Calculated properties

| formula | space group | system | functional | mean density of states in a window of roughly ±0.2 eV centred on E_F [states/eV per atom] |
|---|---|---|---|---|
| hexagonal ScZr₂Zn₆ | P6/mmm | (101̄0)-oriented surface, 6.4 Å thick film | HSE06 | 0.689 |
| hexagonal La₃Rh₂In₃ | P6̄2m | - | SCAN+rVV10 | 0.678 |